Crystal & Symmetry & System & Method & Remark & Result \\
\hline
amorphous In-Ga oxide (In:Ga = 1:2) & - & O atom (bonded to 3 In and 1 Ga; 3.12 Å from the defect) at interstitial H (charge -1; as H on metal; nearest metals Ga at 1.7 Å, In at 1.9 Å, Ga at 3.0 Å, Ga at 3.3 Å and In at 3.3 Å) & HSE06 on r²SCAN geometries & such values missed their lab check; a learned potential made the glass; usually not the lowest form at this charge & NQCC C_Q for ¹⁷O -2.97 MHz \\
CdSe & P6$_3$mc, No. 186 & In_Cd at the (0001) I2 stacking fault, net charge +1, measured from its energy in the bulk on whichever side of the polar fault is lower in energy & HSE06 on r²SCAN geometries (VASP) & not checked against measurements; uncertain by about 0.01 eV from the potential step across the fault & E$_{site}$ at d = 0.4 Å from the fault center (cation-face side, cubic layer) 0.026 eV; site energy at 3.1 Å from the fault center toward the anion face (cubic stacking) -0.001 eV \\
amorphous Ga$_2$O$_3$ containing an H_i defect & - & model 5 (180 atoms/cell) & HSE06 + transition-state theory with r²SCAN prefactors & a learned potential made the glass; the activation energy is too high, to judge by measurements & common logarithm of the defect's effective diffusion coefficient in cm² s⁻¹, 100 °C, E$_F$ = E$_C$, trapping at charge -1 included -23.8; common logarithm of the defect's effective diffusion coefficient in cm² s⁻¹, 200 °C, E$_F$ = E$_C$, trapping at charge -1 included -18.9; common logarithm of the defect's effective diffusion coefficient in cm² s⁻¹, 300 °C, E$_F$ = E$_C$, trapping at charge -1 included -15.7; common logarithm of the defect's effective diffusion coefficient in cm² s⁻¹, 400 °C, E$_F$ = E$_C$, trapping at charge -1 included -13.5 \\
HfO2 & Pca21 & F on O's site next to Si on Hf's site, charge +1, at a 3-fold site of O, C1 symmetry, local vibrational mode: the highest of 3 & PBEsol at r²SCAN's lattice & its lab check passed, but had no case like this & wave number within the harmonic approximation 952 1/cm \\
Zr & P6$_3$/mmc, No. 194 & C at a vacancy trap site, vacancies in thermal equilibrium, CH$_4$ and H$_2$ partial pressures of 1 bar each, neglecting compound formation & RPBE on rescaled r²SCAN geometries & not checked against measurements; a site further from the vacancy may bind it more & log₁₀ c$_{eq}$ (dissolved C atoms per host atom, T = 100 °C) -12.7; log₁₀ c$_{eq}$ (dissolved C atoms per host atom, T = 400 °C) -4.3 \\
ZrN & Fm-3m & in compression along [110], other stresses relaxed & r2SCAN meta-GGA & past the first instability in r2SCAN & transverse strain ε_[001] under an applied compressive strain of 30% 2.6 % \\
amorphous In-Ga-O with In:Ga = 1:1 & - & In atom (bonded to 5 O at 2.06 to 2.18 Å), no defects, quench #6 & r²SCAN with semicore states & such values missed their lab check, which had only other elements; a learned potential made the glass & nuclear quadrupole interaction constant C_Q(¹¹⁵In) 459 MHz \\
Ru(CH3CH(CH2)CH3)F4* + H* → RuF4* + CH3CH(CH3)CH3* on the Al/Ru-terminated RuAl(110) surface & - & - & harmonic transition-state theory on optB88-vdW//rev-vdW-DF2 & the same calculation in rev-vdW-DF2 missed its lab check on barriers; a much lower path may exist & log10(k$_f$/s⁻¹) at 200 °C, per site at unit coverages -1.4; log10(k$_f$/s⁻¹) at 300 °C, per site at unit coverages 1.1; log10(k$_f$/s⁻¹) at 400 °C, per site at unit coverages 2.8; log10 k$_b$ (s⁻¹ per site, unit coverages) at 300 °C -2.9 \\
amorphous InGaZnO$_4$ with a low mass density of 5.24 g cm⁻³ & - & H atom (neighbours Zn at 1.64 Å (which has 2 O), Zn at 1.71 Å (3 O); nearest O at 2.79 and 3.03 Å) at an O vacancy holding one H (charge 0; as H on metal; the missing O was bonded to 2 Ga and 1 Zn; nearest metals Zn at 1.6 Å, Ga at 1.9 Å, Ga at 2.7 Å, Zn at 2.8 Å and Zn at 3.6 Å) & HSE06 on r²SCAN geometries & a learned potential made the glass; this form is never the stable one in HSE06 & site-projected s spin magnetisation (PAW sphere) 0.018 electrons \\
zircon (ZrSiO$_4$) & - & V$_{Si}$–P$_{Si}$ complex, charge 0, spin 1/2, about Cs symmetry, nucleus: P with 4 O at 1.53 to 1.55 Å, part of the defect, 3.4 Å from the atom with the most spin & HSE06 hybrid DFT & the isotropic part lacks core polarization & eigenvalue of A(³¹P) closest to zero -0.67 MHz; ³¹P hyperfine parameter A$_{yy}$ (principal value of intermediate magnitude) -0.99 MHz; strongest principal phosphorus-31 hyperfine coupling 1.43 MHz \\
zinc substituting for hafnium near the interface of amorphous HfO$_2$ on amorphous InGa$_3$Zn$_2$O$_8$ & - & d = 1.0 Å from interface 1 (a-HfO$_2$ side), 5-coordinated by O, E$_F$ = E$_V$ of a-InGa$_3$Zn$_2$O$_8$, reservoirs hcp Zn and hcp Hf & HISS & one site in one model; not converged with the cell's size; a hybrid's energy for a metal is a doubtful reference; not checked against measurements & defect formation energy in charge state -2 13.95 eV \\
W/o-Hf$_{0.5}$Zr$_{0.5}$O$_2$/W stack in short circuit ((001)-oriented Pca2_1 film, (110)-oriented metal) & - & 8 cation planes thick, ordered alloy, bcc W strained to fit the film, abrupt single-domain model, polarization counted from cubic fluorite, with V in place of all the outermost cations and 1/2 O added for each outermost cation at its top interface & spin-polarized r²SCAN+rVV10 on geometries relaxed without spin & not checked against measurements; an energy is sensitive to spin & areal energy difference ΔE/A (polarised up minus polarised down) -0.73 J/m2 \\
amorphous Ga-Zn-O with Ga:Zn = 1:1 & - & Zn atom (bonded to 4 O; 3.53 Å from the defect) (the lower in coupling of 2 such) at an O vacancy holding one H (charge -1; as H on metal; the missing O was bonded to 2 Ga and 1 Zn; nearest metals Ga at 1.7 Å, Ga at 2.0 Å, Zn at 2.2 Å, Ga at 3.6 Å and Ga at 3.6 Å) & r2SCAN meta-GGA & such values missed their lab check; a learned potential made the glass; metals trap two of the electrons & ⁶⁷Zn quadrupole coupling constant (C_Q) 9.9 MHz; asymmetry parameter of the nuclear quadrupole interaction 0.34 \\
bare (001) surface of monoclinic ZrO$_2$ & - & etch step Cl2(g) → Cl (on 1 O and 2 Zr) + Cl (on 1 Zr) (Cl2 breaking its Cl-Cl bond), simulation box with 1.07 nm² in-plane area & RPBE//r²SCAN+rVV10 & not checked against measurements; the surface is metastable, as it has a lower form & binding energy of the reactant to the surface (negative if bound) -0.09 eV \\
diamond cubic Si & Fd-3m & Bi on Si's site next to interstitial N, net spin 1 μB at charge +1 and 0 μB at charge 0 & r2SCAN meta-GGA & other motions may carry the capture; such barriers missed their lab check, and real ones can be far lower & nonradiative electron capture barrier in the Marcus approximation, charge state +1 before capture 0.11 eV \\
ferroelectric orthorhombic (Pca2_1) ZrO$_2$ with 3.12% uncompensated oxygen vacancies (per O site) & - & (111) film, biaxial strain of 0%, Zr$_{32}$O$_{62}$ cell, uniform switching in which the structure passes through the tetragonal phase & r2SCAN meta-GGA & the same calculation in r2SCAN+rVV10 missed its lab check; real films switch at far lower fields & intrinsic switching field from the maximum slope of the energy path, forward 10.8 MV/cm; intrinsic coercive field for backward switching, from the steepest slope of the energy path 10.9 MV/cm \\